Simulation summary

## monoclinic HfSe₃ [P2₁/m], Hf-site Au, 1 in 8
MS0 results
remark: doubtful: it includes the strain energy of another functional's geometry
ΔE_sub: 5.5 eV

## orthorhombic TiAlCuS₄ [Imma], neutral S vacancy (next to 1 Al, 1 Cu and 2 Ti), 28-atom cell
mTASK results
DOS within ~0.4 eV of E_F: 0.218 states/eV per atom